DFT results

Q: What does r2SCAN+rVV10 give for 4H-SiC(000-1) with one H on each top C atom, after adsorbing 8.1 H per nm² (simulation cell with a 0.98 nm² cross-section parallel to the surface) (remark: a rebuilt layer, which a real surface needn't reach; on the hexagonally stacked one of this polytype's two terraces)?
A: The mean Bader charge of added H bonded to 1 C is -0.01 e and the average H–C distance for added H with 1 bonded C neighbours is 1.084 Å.

Q: What does r2SCAN+rVV10 give for Br/InP(110) with 10.9 Br atoms nm⁻² adsorbed on the originally clean surface (simulation cell with a 1.47 nm² cross-section parallel to the surface) (remark: a rebuilt layer, which a real surface needn't reach)?
A: The mean Bader charge of added Br bonded to 1 In is -0.51 e and the average Br–In distance for added Br with 1 bonded In neighbours is 2.490 Å.

Q: What does r2SCAN+rVV10 give for AlN(0001) (0.75 ML OH and 0.25 ML H<sub>2</sub>O filling the Al top sites) + 6.0 HCl adsorbed per nm² (simulation cell with a 1.00 nm² cross-section parallel to the surface) (remark: a rebuilt layer, which a real surface needn't reach; the polar slab has an unscreened field; the starting surface has a lower form)?
A: The mean Bader charge of added H bonded to 1 N is 0.38 e and the average H–N distance for added H with 1 bonded N neighbours is 1.020 Å.

Task: estimate the r2SCAN+rVV10 result for O/ZrN(100) with 28.6 O atoms nm⁻² adsorbed on the originally clean surface (simulation cell with a 0.84 nm² cross-section parallel to the surface) (remark: a rebuilt layer, which a real surface needn't reach; its electronic state is in doubt; the slab may be too thin).
Answer: mean Bader charge of added O bonded to 3 Zr -1.35 e and average O–Zr distance for added O with 3 bonded Zr neighbours 2.143 Å

Q: What does r2SCAN+rVV10 give for initially bare Pd(111), after adsorbing 1.3 Cl per nm² (0.79 nm² cell) (remark: its electronic state is in doubt; r2SCAN+rVV10's magnetism here may be an artefact)?
A: The mean q<sub>Bader</sub> of added Cl (fcc hollow, bonded to 3 Pd) is -0.41 e and the ⟨d(Cl–Pd)⟩ for added Cl with 3-fold Pd coordination in an fcc hollow is 2.443 Å.

Task: estimate the r2SCAN+rVV10 result for the initially clean α-Al<sub>2</sub>O<sub>3</sub>(1-102) surface after adsorption of 8.2 HF molecules per nm² (simulation cell with a 1.22 nm² cross-section parallel to the surface).
Answer: mean Bader charge of added F bonded to 1 Al -0.87 e and average F–Al distance for added F with 1 bonded Al neighbours 1.680 Å

Task: estimate the r2SCAN+rVV10 result for reconstructed clean C54-TiSi<sub>2</sub>(001) after adsorption of 11.5 O per nm² (simulation cell with a 1.57 nm² cross-section parallel to the surface) (remark: a rebuilt layer, which a real surface needn't reach; r2SCAN+rVV10's magnetism here may be an artefact).
Answer: mean Bader charge (added O bonded to 1 Si and 2 Ti, with at least one of those over 0.6 Å above it) -1.52 e, mean O-Ti bond length (added O bonded to 1 Si and 2 Ti, with at least one of those over 0.6 Å above it) 2.052 Å and mean O-Si bond length (added O bonded to 1 Si and 2 Ti, with at least one of those over 0.6 Å above it) 1.654 Å

Q: What does r2SCAN+rVV10 give for the clean SrO-terminated tetragonal SrTiO<sub>3</sub>(001) surface after substitution of 2.5 O nm⁻² by 2 Br each (simulation cell with a 1.21 nm² cross-section parallel to the surface) (remark: a rebuilt layer, which a real surface needn't reach)?
A: The mean Bader partial charge of newly added bromine bonded to 4 strontium and 1 titanium is -0.79 e, the mean d(Br–Ti) for added Br coordinated to 4 Sr and 1 Ti is 3.129 Å and the mean d(Br–Sr) for added Br coordinated to 4 Sr and 1 Ti is 3.177 Å.

Q: What does r2SCAN+rVV10 give for initially bare Ru(10-10), after adsorbing 17.4 S per nm² (0.92 nm² cell) (remark: a rebuilt layer, which a real surface needn't reach; r2SCAN+rVV10's magnetism here may be an artefact)?
A: The mean Bader charge of added S bonded to 2 Ru is -0.36 e and the average S–Ru distance for added S with 2 bonded Ru neighbours is 2.202 Å.